Calculations on MgPd₃Sr₃ in Cmcm with PBEsol yield a B0 of 48 GPa.
Calculations on a neutral Se vacancy (V_Se) in Cd₂S₂SeZn in P3m1 (relative to the pure elements, supercell of 24 atoms) with PBEsol yield a formation energy E_f of 2.10 eV.
Calculations on Cu₂Ni₃Ru₂ in R3m with r2SCAN (remark: doubtful) yield a mean atomic volume of 11.9 A^3/atom.
With r2SCAN, we obtain for Sc3ZrO in Pm-3m a density of states N(E) averaged over approximately EF ± 0.4 eV of 1.259 states/eV per atom.